Computed values

silanol-terminated SiO$_{2}$ (α-cristobalite, (101) face) with 4.9 single ≡Si–OH sites per nm², C atom (in C10H26MoN3O; bonded to 3 H and N; one of 2 alike) of the adsorbed product of the step O-Mo(NtBu)2(NMe2)* + H2O → O-Mo(NtBu)(NHtBu)(NMe2)(OH)* (earlier: Mo(NtBu)2(NMe2)2 binds at O-H and loses NMe2 as HNMe2), surface coverage 0.61 nm⁻²
functional: r2SCAN ΔSCF on r2SCAN+rVV10 geometries
remark: its lab check passed, but had no case like this; the product may have lower forms
C 1s binding energy (referenced to the vacuum level of the adsorbate-free surface, calibrated to one measured line): 291.17 eV